{"formula": "bare Si(100) showing the p(2×2) buckled-dimer structure", "case": "reaction MoO2Cl2 → MoO2Cl* + Cl* (dissociative adsorption), slab model with a 1.18 nm² lateral cell", "xc": "r²SCAN+rVV10", "difference in zero-point energy between the product and the separated reactants (product minus reactants) [eV]": 0.04}
{"formula": "HfO2 with an amorphous structure", "case": "reaction Hf-O + HBr → Hf-Br + H-O of one molecule with one Hf-O bond, one bond selected for low ETS, r = 1.92 Å, CN(attacked Hf) = 7 O, CN(leaving O) = 2 Hf, θ(Hf–O–Hf) = 113°", "xc": "r²SCAN+rVV10", "remark": "a learned potential made the glass; other bonds change too; the molecule falls apart with no barrier; the attacked bond doesn't fully break", "zero-point energy correction to the reaction energy (relative to the free gas and the empty glass) [eV]": 0.16}
{"formula": "amorphous ZrSiO4", "case": "reaction Si-O + H2O → Si-OH + H-O of one molecule with one Si-O bond, at one 1.64 Å bond picked for a low transition state, with the attacked Si bonded to 4 O, and the leaving O to 1 Si and 2 Zr at angles of 100° and 137° to the bond", "xc": "r²SCAN+rVV10", "remark": "a learned potential made the glass; other bonds change too; the attacked bond doesn't fully break", "zero-point energy correction to the reaction energy (relative to the free gas and the empty glass) [eV]": 0.10}
{"formula": "Nb(110) with 0.8 F/nm² on the terrace", "case": "etch step *NbOF + *F → NbOF2(g) (the Nb is an adatom, and takes F from the terrace), periodic surface cell, 1.23 nm² in area", "xc": "r²SCAN+rVV10", "remark": "the open-shell product is less sure", "ZPVE correction to the reaction energy to the isolated products [eV]": -0.04}
{"formula": "rebonded SB-stepped Si(001)-2×1 surface (otherwise bare)", "case": "reaction Cl* + H* → HCl(g) (recombinative desorption) at two neighbouring rebonded atoms at a step's foot (Ge-Cl and Ge-H), slab model with a 4.73 nm² lateral cell", "xc": "r²SCAN+rVV10", "remark": "a structure isn't fully relaxed; the steps were kept buckled, though a level form with spins is lower in some methods", "zero-point correction to ΔE_rxn, to the separated products [eV]": -0.07}
{"formula": "clean Ge(001)-(2×1)", "case": "reaction GaCl3(g) → GaCl2* + Cl* (dissociative adsorption; the two halves go to opposite ends of two neighbouring dimers) at whichever two nearby dimer atoms give the lowest path (bare Ge and bare Ge), slab model with a 2.56 nm² lateral cell", "xc": "r²SCAN+rVV10", "remark": "other bonds change too", "difference in zero-point energy between the product and the separated reactants (product minus reactants) [eV]": 0.03}
{"formula": "amorphous InGaZnO4", "case": "reaction Zn-O + H2O → Zn-OH + H-O of one molecule with one Zn-O bond, at one 1.99 Å bond picked for a low product, with the attacked Zn bonded to 4 O, and the leaving O to 1 Ga, 1 Zn and 1 In at angles of 100° and 116° to the bond", "xc": "r²SCAN+rVV10", "remark": "a learned potential made the glass; other bonds change too; the molecule falls apart with no barrier; includes a lasting rearrangement of the glass", "zero-point energy correction to the reaction energy (relative to the free gas and the empty glass) [eV]": 0.13}
{"formula": "bare α-Al2O3(0001)", "case": "reaction InMe3 → InMe2* + Me* (dissociative adsorption), simulation box cross-sectional area: 1.37 nm2", "xc": "r²SCAN+rVV10", "remark": "other bonds change too", "zero-point correction to the reaction energy (from the separated reactants to the product) [eV]": -0.01}
{"formula": "Rh(111) with 1.0 Cl per nm² on its terrace", "case": "etch step *Rh + *Cl → RhCl(g) (the Rh is an adatom, and takes Cl from the terrace), 0.99 nm² cell", "xc": "r²SCAN+rVV10", "remark": "its electronic state is in doubt; r2SCAN+rVV10's magnetism here may be an artefact; the open-shell product is less sure", "ZPVE correction to the reaction energy to the isolated products [eV]": -0.03}
{"formula": "a-Si3N4 with 4.3 NH2/nm² and 4.3 NH/nm²", "case": "etch step (*N)2(*NH)Si(NH2) + H2O(g) → (*N)2(*NH)Si(OH) + NH3(g) (H2O replacing NH2), Si site with initial Si-N bond lengths of 1.71, 1.71, 1.81 and 1.85 Å, cleavage of the 1.71 Å bond, 1.16 nm² surface cell", "xc": "r²SCAN+rVV10", "remark": "its edge-sharing tetrahedra may be unusually reactive; one patch of a glass that a learned potential made; one site of one small amorphous model; other bonds change too; the surface is metastable, as it has a lower form", "ZPVE term in ΔEr (sep. reactants → sep. products) [eV]": -0.02}
{"formula": "otherwise hydrogen-covered (0001) face of 4H-SiC with bilayer steps", "case": "reaction SiHCl(g) → SiHCl* (addition to dangling bonds; the Si atom bridges the two sites) at an atom of a step's edge and a top atom bonded to it (bare C and bare Si), slab model with a 2.62 nm² lateral cell", "xc": "r²SCAN+rVV10", "difference in zero-point energy between the product and the separated reactants (product minus reactants) [eV]": 0.12}
{"formula": "Ir(111) with 3.9 O/nm² on the terrace", "case": "etch step *IrO2 + *O → IrO3(g) (the Ir is an adatom, and takes O from the terrace), periodic surface cell, 1.02 nm² in area", "xc": "r²SCAN+rVV10", "remark": "the open-shell product is less sure", "ZPVE correction to the reaction energy to the isolated products [eV]": -0.05}
{"formula": "hydroxylated (001) surface of anatase TiO2, bearing 4.7 terminal OH groups per square nanometre", "case": "reaction O-H* + (O)2TiCl2* → (O)3TiCl* + HCl (later ligand exchange; following O-H* + TiCl4 → O-TiCl3* + HCl and then O-H* + O-TiCl3* → (O)2TiCl2* + HCl; the grafted Ti is bonded to two O of the surface), slab model with a 1.28 nm² lateral cell", "xc": "r²SCAN+rVV10", "remark": "may be largely strain", "zero-point correction to ΔE_rxn, to the separated products [eV]": -0.12}
{"formula": "W(110) with 8.0 F/nm² on the terrace", "case": "etch step *WF4 + *F → WF5(g) (the W is an adatom, and takes F from the terrace), periodic surface cell, 1.13 nm² in area", "xc": "r²SCAN+rVV10", "remark": "the open-shell product is less sure", "ZPVE correction to the reaction energy to the isolated products [eV]": -0.04}
{"formula": "low-cristobalite SiO2(101) with 4.9 single silanol groups per square nanometre", "case": "reaction O-Sn(NMe2)3* + OH → O-Sn(NMe2)2(OH)* + NMe2 (ligand's substitution by a radical; following O-H* + Sn(NMe2)4 → O-Sn(NMe2)3* + HNMe2; the grafted Sn is bonded to one O of the surface), slab model with a 1.63 nm² lateral cell", "xc": "r²SCAN+rVV10", "change in the reaction energy on including ZPE, for separated reactants going to separated products [eV]": 0.00}
{"formula": "clean In2O3(111), bixbyite (D5_3) structure", "case": "ligand transfer O* + SOCl2 → O-SOCl* + Cl*, which hands Cl to a top In atom (originally bonded to 5 O), periodic surface cell, 1.78 nm² in area", "xc": "r²SCAN+rVV10", "remark": "the ligand ends on another atom", "reaction ZPE change, ΔZPE_rxn (product minus separated reactants) [eV]": 0.04}
{"formula": "Ru(0001) with 6.0 Cl/nm² on the terrace", "case": "etch step *RuO2Cl + *Cl → RuO2Cl2(g) (the Ru is an adatom, and takes Cl from the terrace), periodic surface cell, 1.01 nm² in area", "xc": "r²SCAN+rVV10", "ZPVE correction to the reaction energy to the isolated products [eV]": -0.01}
{"formula": "clean Mo(110)", "case": "reaction OMe* → O* + CH3* (ligand's decomposition on a metal; following MeOH → OMe* + H), slab model with a 1.12 nm² lateral cell", "xc": "r²SCAN+rVV10", "ZPE correction to the reaction energy [eV]": -0.13}
{"formula": "fluorinated monoclinic ZrO2(-111), with 18.0 F per nm²", "case": "ligand transfer F* + TiCl4 → Cl* + TiFCl3, which hands Cl to a top Zr atom (originally bonded to 5 F and 3 O), 1.33 nm² cell", "xc": "r²SCAN+rVV10", "remark": "other bonds change too; the product has a lower form; the starting site has a lower form; the surface is metastable, as it has a lower form", "zero-point correction to ΔEr, non-interacting reactants to non-interacting products [eV]": 0.00}
{"formula": "hydrogen-covered AlN(0001)", "case": "reaction H(g) + H* → H2(g) (abstraction by a radical) at a surface Al atom, θ(H) = 3/4, in-plane cell area 1.00 nm²", "xc": "r²SCAN+rVV10", "change in the reaction energy on including ZPE, for separated reactants going to separated products [eV]": 0.07}
{"formula": "clean InP(110) surface", "case": "reaction Mg (adatom) + In (top layer) → Mg (top layer) + In (adatom) (an adatom's exchange into the top layer), slab model with a 1.47 nm² lateral cell", "xc": "r²SCAN+rVV10", "ZPE correction to the reaction energy [eV]": 0.00}
{"formula": "Si40C44H60 model of a-SiC:H at 42 at% H", "case": "reaction Si-C + NH3 → Si-NH2 + H-C of one molecule with one Si-C bond, single typical site, bond length 1.91 Å, first shell of target Si: 4 C, of leaving C: 1 H and 3 Si, angles to the bond at C: 107°, 111°, 115°", "xc": "r²SCAN+rVV10", "remark": "the glass is a bond-switching model; other bonds change too", "zero-point energy correction to the reaction energy (relative to the free gas and the empty glass) [eV]": 0.19}